First-principles data

When TlSc2N (P63/mmc) is calculated with phonons alone in PBEsol, at 300 K, the electron λ_mfp(300 K) is 7.9 nm.
We ran DFT (r2SCAN) on KCu2Te2 (I4/mmm) and found that its volume per atom is 25.8 Å3/atom.